{"compound": "half-Heusler ScPdSb", "method": "DFT (PBE)", "remark": "doubtful: the gap is so narrow that the bands may be inverted", "mean electron mass [electron masses]": 0.80}
{"compound": "In3GaTe2Se2", "space_group": "Cm", "system": "2D form, 2 layers", "method": "PBE+D3(BJ)", "mean electron mass [electron masses]": 0.16}
{"compound": "TiSn2S6", "space_group": "C2/m", "system": "sheet, 2 layers", "method": "PBE+D3(BJ)", "mean electron mass [electron masses]": 0.69}
{"compound": "Ag2TaNbO6", "space_group": "R3", "method": "WC", "mean electron mass [electron masses]": 0.55}